Simulation summary

With MACE-MPA-0 (machine-learned potential), we obtain for trigonal Co1 Hf3 Ni2 Si3 [P3m1, no. 156] a Voigt–Reuss–Hill shear modulus of 34.70 GPa, a Hill-averaged Young's modulus of 95.55 GPa, an elastic stiffness c11 of 163.9 GPa, an elastic stiffness c12 of 104.0 GPa, an elastic stiffness c13 of 117.2 GPa and an elastic stiffness c33 of 158.4 GPa.